monoclinic La2 O6 Sc1 Y1 [Pm, #6], barium on the lanthanum site (site 2 of 2), 1 out of 8
functional: vdW-DF-cx
total spin moment per cell: 0.991 μB
largest on-site spin moment: 0.125 μB

rocksalt GaN(110) surface [Fm3̄m, #225], t_film = 10.5 Å
functional: HSE12
computed smallest direct gap: 1.176 eV
experiment: bulk GaN (P63mc): band gap 3.44 eV (direct)

orthorhombic La2 Te5 [Cmcm, #63]
functional: r2SCAN+SOC
average DOS within approximately ±0.4 eV of the Fermi level: 0.222 states/eV per atom

orthorhombic Al5 Cu1 Zr2 [Pbam, #55]
functional: r2SCAN meta-GGA
average DOS within approximately ±0.4 eV of the Fermi level: 0.250 states/eV per atom

trigonal In8 S1 Se3 Te4 [P3m1, #156]
functional: HSE06+D3(BJ)
computed largest energy gap near the Fermi level: 0.770 eV
computed energy of the lowest unoccupied state relative to the highest occupied state: 0.770 eV

Ga2AlSb3 [Pmm2], neutral Al-on-Ga antisite (site 2 of 3), 24-atom cell, from the pure elements
functional: SOGGA11
remark: doubtful: it includes the strain energy of another functional's geometry
formation energy E_f: -0.40 eV

hexagonal Ge3 Ta3 Ti2 [P6₃/mcm, #193], neutral titanium monovacancy, supercell size: 32 atoms
functional: r2SCAN meta-GGA
mean outward displacement of first-shell atoms from the defect site: -0.074 Å
largest displacement magnitude among host-lattice atoms: 0.089 Å

tetragonal Mg4 Rh5 Sc1 [P4/mmm, #123]
functional: DFT-LDA
remark: doubtful: it includes the strain energy of another functional's geometry
formation energy from the elements: -0.58 eV per atom

hexagonal In1 Ti5(101̄0) surface [P6̄2m, #189], t_film = 17.5 Å
functional: DFT (PBEsol)
average DOS within approximately ±0.2 eV of the Fermi level: 1.325 states/eV per atom

monoclinic C3 Si1 V6 [P2₁/m, #11], bismuth on the silicon site, 1 out of 4
functional: HSE06 hybrid DFT
average DOS within approximately ±0.4 eV of the Fermi level: 0.467 states/eV per atom

Pd5Cu4 [I4/mmm], neutral Pd vacancy (next to 6 Cu and 6 Pd), 27-atom cell, Cu-rich
functional: DFT (PBEsol)
formation energy E_f: 1.30 eV

lapieite (CuNiSbS₃), (001) surface, t_film = 12.1 Å
functional: PET-OMat-S (machine-learned potential)
surface formation energy: 0.25 J m⁻²